Calculations on the reaction 2 NiSi(s) + Si2H6(g) → 2 NiSi2(s) + 3 H2(g) with rev-vdW-DF2 (remark: not checked against measurements) yield a reaction energy without zero-point or thermal corrections of -0.56 eV, a reaction free energy ΔG(T = 200 °C, pi = 1 bar for each gas) of -1.57 eV, a reaction free energy ΔG(T = 300 °C, pi = 1 bar for each gas) of -1.75 eV and a reaction free energy ΔG(T = 400 °C, pi = 1 bar for each gas) of -1.94 eV. Calculations on the reaction Rh(C2H4)2(acac)(g) → Rh(s) + CH2CO(g) + 2 C2H4(g) + C2H2(g) + CO(g) + 3/2 H2(g) (acac: acetylacetonate) with RPBE//rev-vdW-DF2 (remark: this method missed its lab check, putting depositions too far uphill) yield a reaction energy without zero-point or thermal corrections of 4.78 eV, a reaction free energy ΔG(T = 200 °C, pi = 1 bar for each gas) of 0.10 eV, a reaction free energy ΔG(T = 300 °C, pi = 1 bar for each gas) of -0.73 eV and a reaction free energy ΔG(T = 400 °C, pi = 1 bar for each gas) of -1.56 eV. Calculations on the reaction Mo(acac)3(g) + 9/2 CH3CH2OH(g) → Mo(s) + 21/2 CH3CHO(g) + 3/2 C2H4(g) (acac: acetylacetonate) with r2SCAN+rVV10//rev-vdW-DF2 (remark: this method missed its lab check, putting depositions too far uphill) yield a reaction energy without zero-point or thermal corrections of 8.63 eV, a reaction free energy ΔG(T = 200 °C, pi = 1 bar for each gas) of 2.20 eV, a reaction free energy ΔG(T = 300 °C, pi = 1 bar for each gas) of 1.05 eV and a reaction free energy ΔG(T = 400 °C, pi = 1 bar for each gas) of -0.09 eV. With optB88-vdW//rev-vdW-DF2, we obtain for the reaction 3 Ir(CH2CHCH2)(CO)3(g) + 15 SiH2I2(g) → Ir3Si5(s) + 10 SiHI3(g) + 3 CH3CHCH2(g) + 9 CO(g) + 17/2 H2(g) (remark: this method missed its lab check, putting depositions too far uphill) a reaction energy without zero-point or thermal corrections of -1.40 eV, a reaction free energy ΔG(T = 200 °C, pi = 1 bar for each gas) of -8.87 eV, a reaction free energy ΔG(T = 300 °C, pi = 1 bar for each gas) of -10.31 eV and a reaction free energy ΔG(T = 400 °C, pi = 1 bar for each gas) of -11.76 eV. With r2SCAN+rVV10//rev-vdW-DF2, we obtain for the reaction Co(iPr-dad)2(g) + 1/2 Si2H6(g) → CoSi(s) + 2 CH3CH(CH3)NCCHNC(CH3)CH3(g) + 7/2 H2(g) (iPr-dad: 1,4-diisopropyl-1,4-diazabutadiene) (remark: this method missed its lab check, putting depositions too far uphill) a reaction energy without zero-point or thermal corrections of 3.06 eV, a reaction free energy ΔG(T = 200 °C, pi = 1 bar for each gas) of -0.40 eV, a reaction free energy ΔG(T = 300 °C, pi = 1 bar for each gas) of -1.00 eV and a reaction free energy ΔG(T = 400 °C, pi = 1 bar for each gas) of -1.60 eV. With RPBE//rev-vdW-DF2, we obtain for the reaction Ru(PhEt)(chd)(g) → Ru(s) + cyclo[C(CHCH2)CHCHCHCHCH](g) + C6H6(g) + 2 H2(g) (PhEt: ethylbenzene, chd: 1,3-cyclohexadiene) (remark: this method missed its lab check, putting depositions too far uphill) a reaction energy without zero-point or thermal corrections of -0.06 eV, a reaction free energy ΔG(T = 200 °C, pi = 1 bar for each gas) of -2.60 eV, a reaction free energy ΔG(T = 300 °C, pi = 1 bar for each gas) of -3.04 eV and a reaction free energy ΔG(T = 400 °C, pi = 1 bar for each gas) of -3.48 eV. Calculations on the reaction 1/2 [Cu(iPr-amd)]2(g) + 2 Al(C2H5)3(g) → CuAl(s) + Al(iPr-amd)(C2H5)2(g) + 4 C2H4(g) + 2 H2(g) (iPr-amd: N,N'-diisopropylacetamidinate) with RPBE//rev-vdW-DF2 (remark: this method missed its lab check, putting depositions too far uphill) yield a reaction energy without zero-point or thermal corrections of 0.83 eV, a reaction free energy ΔG(T = 200 °C, pi = 1 bar for each gas) of -2.45 eV, a reaction free energy ΔG(T = 300 °C, pi = 1 bar for each gas) of -3.02 eV and a reaction free energy ΔG(T = 400 °C, pi = 1 bar for each gas) of -3.58 eV. With RPBE//rev-vdW-DF2, we obtain for the reaction Ru(C6H6)(chd)(g) + Al(CH3)3(g) + 3/14 H2(g) → RuAl(s) + chd(g) + 8/7 C6H6(g) + 15/7 CH4(g) (chd: 1,3-cyclohexadiene) (remark: this method missed its lab check, putting depositions too far uphill) a reaction energy without zero-point or thermal corrections of -3.44 eV, a reaction free energy ΔG(T = 200 °C, pi = 1 bar for each gas) of -4.45 eV, a reaction free energy ΔG(T = 300 °C, pi = 1 bar for each gas) of -4.66 eV and a reaction free energy ΔG(T = 400 °C, pi = 1 bar for each gas) of -4.87 eV. With r2SCAN+rVV10//rev-vdW-DF2, we obtain for the reaction Ir(MeCp)(chd)(g) + 63/2 N2O(g) → Ir(s) + 12 CO2(g) + 63/2 N2(g) + 15/2 H2O(g) (chd: 1,3-cyclohexadiene) (remark: this method missed its lab check, putting depositions too far uphill) a reaction energy without zero-point or thermal corrections of -78.57 eV, a reaction free energy ΔG(T = 200 °C, pi = 1 bar for each gas) of -93.31 eV, a reaction free energy ΔG(T = 300 °C, pi = 1 bar for each gas) of -96.10 eV and a reaction free energy ΔG(T = 400 °C, pi = 1 bar for each gas) of -98.94 eV. With r2SCAN+rVV10//rev-vdW-DF2, we obtain for the reaction Co(acac)2(g) + 2 SiH3Cl(g) → CoSi2(s) + 2 CH3CCH(g) + 2 HCHO(g) + 2 CO(g) + 3 H2(g) + 2 HCl(g) (acac: acetylacetonate) (remark: this method missed its lab check, putting depositions too far uphill) a reaction energy without zero-point or thermal corrections of 9.56 eV, a reaction free energy ΔG(T = 200 °C, pi = 1 bar for each gas) of 3.17 eV, a reaction free energy ΔG(T = 300 °C, pi = 1 bar for each gas) of 2.01 eV and a reaction free energy ΔG(T = 400 °C, pi = 1 bar for each gas) of 0.85 eV. Calculations on the reaction Ti(N(CH3)2)2Cl2(g) + 1/2 [AlCl3]2(g) + 3/2 H2(g) → TiAl(s) + 2 CH3NCH2(g) + 5 HCl(g) with rev-vdW-DF2 (remark: this method missed its lab check, putting depositions too far uphill) yield a reaction energy without zero-point or thermal corrections of 8.98 eV, a reaction free energy ΔG(T = 200 °C, pi = 1 bar for each gas) of 5.93 eV, a reaction free energy ΔG(T = 300 °C, pi = 1 bar for each gas) of 5.37 eV and a reaction free energy ΔG(T = 400 °C, pi = 1 bar for each gas) of 4.81 eV. Calculations on Mo(C₆H₆)₂(g) + 4 SiHCl₃(g) → MoSi₂(s) + 2 C₆H₆(g) + 2 SiCl₄(g) + 4 HCl(g) with rev-vdW-DF2 (remark: this method missed its lab check, putting depositions too far uphill) yield a reaction energy without zero-point or thermal corrections of 0.05 eV, a reaction free energy ΔG(T = 200 °C, pi = 1 bar for each gas) of -1.75 eV, a reaction free energy ΔG(T = 300 °C, pi = 1 bar for each gas) of -2.11 eV and a reaction free energy ΔG(T = 400 °C, pi = 1 bar for each gas) of -2.47 eV.